Calculations on adsorbed (CH3)3CNH2 on Mo(110) with preadsorbed C6H6 at 1.7 per nm² (A = 1.75 nm²) with rev-vdW-DF2 yield a Bader net charge Q_ads of -0.04 e, a ΔΦ (after minus before adsorption) of -0.38 eV and a highest-frequency harmonic mode of the adsorbate of 3315 cm⁻¹.

Calculations on Ru(C6H6)(tmm) adsorbed on Ru(0001) precovered with 10.1 O per nm² (1.59 nm² cell, tmm: trimethylenemethane) with rev-vdW-DF2 yield a Bader net charge Q_ads of 0.46 e, a ΔΦ (after minus before adsorption) of -1.80 eV and a highest-frequency harmonic mode of the adsorbate of 3138 cm⁻¹.

With r2SCAN+rVV10, we obtain for Ti(OiPr)4 adsorbed on Ge(100)-(2×1), with one Cl on each dimer atom (associative (non-dissociative) adsorption at 0.39 nm⁻²) a sum of the net atomic Bader charges over the adsorbate of 0.02 e and a shift in the local vacuum level above the surface upon adsorption of -0.32 eV.

With rev-vdW-DF2, we obtain for HCl on the Si-terminated (10-12) surface of NbSi2 precovered with 13.7 F/nm² (A = 1.53 nm²) (remark: the surface itself rearranges; may include a further rebuilding of the surface) a Bader net charge Q_ads of 0.02 e, a ΔΦ (after minus before adsorption) of 0.00 eV and a highest-frequency harmonic mode of the adsorbate of 2804 cm⁻¹.